DFT results

PBEsol predicts that Zr2Mn2CGe2 (#139) has a net magnetic moment μ of 0.3 Bohr magnetons per atom.